Computed values

amorphous In-Ga-Zn-O (In:Ga:Zn = 2:3:1), O atom (bonded to 2 In and 1 Ga; 3.60 Å from the defect) at an O vacancy holding two H (charge 0; as two H on metals; the missing O was bonded to 2 In and 1 Ga; nearest metals Ga at 1.8 Å, In at 2.1 Å, In at 2.5 Å, Ga at 3.0 Å and Zn at 3.0 Å) by r²SCAN (remark: such values missed their lab check; a learned potential made the glass) → quadrupole coupling C_Q of ¹⁷O 5.15 MHz, field-gradient asymmetry η 0.21
amorphous InGaO_x (In/Ga = 1/5), O atom (bonded to 3 Ga; 2.55 Å from the defect) at an O vacancy with one H 2.8 Å away (charge -1; as H on metal; the missing O was bonded to 3 Ga; the metals nearest to the vacant site are Ga at 1.5 Å, Ga at 1.7 Å, Ga at 2.2 Å, Ga at 3.2 Å and Ga at 3.3 Å) by LAK on r2SCAN geometries (remark: such values missed their lab check; a learned potential made the glass; metals trap two of the electrons, and in HSE06 such forms are almost never as stable as charge +1) → quadrupole coupling C_Q of ¹⁷O 4.71 MHz
amorphous InGaO_x (In/Ga = 2/1), O atom (bonded to 4 In; 2.71 Å from the defect) at interstitial H (charge -1; as a hydroxyl; nearest metals In at 2.1 Å, In at 2.4 Å, In at 2.4 Å, In at 2.7 Å and In at 2.8 Å) by r²SCAN (remark: such values missed their lab check; a learned potential made the glass; the structure isn't a minimum in HSE06; it may ionize in a larger cell; metals trap two of the electrons, and in HSE06 such forms are almost never as stable as charge +1) → quadrupole coupling C_Q of ¹⁷O 2.59 MHz, field-gradient asymmetry η 0.49
amorphous GaZnO_x (Ga/Zn = 1/1), O atom (bonded to 1 Ga and 3 Zn; 3.31 Å from the defect) at interstitial H (charge -1; as H on metal; nearest metals Ga at 1.5 Å, Zn at 2.8 Å, Zn at 2.9 Å, Ga at 3.1 Å and Ga at 3.2 Å) by HSE06 on r2SCAN geometries (remark: such values missed their lab check; a learned potential made the glass; usually not the lowest form at this charge) → quadrupole coupling C_Q of ¹⁷O 2.31 MHz